Simulation summary

Formula & Space group & Case & Functional & Remark & Substitution energy E_sub [eV] \\
\hline
GaI2 & Cm, #8 & Br on the I site (site 3 of 3), 1 in 16 & r2SCAN+rVV10 & - & -0.44 \\
ordered Mg0.5Zn0.5Se0.5Te0.5 & R3m, #160 & As on the Se site, 1 in 7 & LAK & doubtful: it includes the strain energy of another functional's geometry & 2.77 \\
Al5Ni2Zr & I4/mmm, #139 & W on the Zr site, 1 in 5 & HSE & - & 2.23 \\
HgPb5Te6 & C2/m, #12 & Se on the Te site (site 1 of 2), 1 in 24 & GGA-PBEsol & - & -0.26 \\